DFT-r2SCAN predicts that TaNbMn₂Fe₂ (space group Imm2) (SL with (m, n) = (1, 1)) has a mean distance from Ta to its 16 nearest neighbours of 2.818 Å.